Computed values

crystal  symmetry  theory  result
InZrY₂C  No. 123  DFT-r2SCAN  unscreened plasma energy of free electrons 3.00 eV; least unscreened plasma energy over polarisations 2.89 eV; lowest plasmon 0.67 eV; interband onset 0.68 eV; width of clear window above plasmon 0.01 eV; sunlight absorbed by an opaque piece 52 %
Ga3Al2  P-1  DFT-r2SCAN  mean Bader basin volume (Ga) 18.9 Å³; mean Bader basin volume (Al) 14.1 Å³
ordered Sr₀.₅Ca₀.₅TiGeO₅  No. 4  DFT-r2SCAN  mean electron effective mass 1.60 m_e
MnMoTa₂  No. 225  DFT-r2SCAN  plasma frequency 5.60 eV; rms Fermi velocity 7.05 ×10⁵ m/s; resistivity times mean free path 11.8 ×10⁻¹⁶ Ω m²; spin polarisation of current -44 %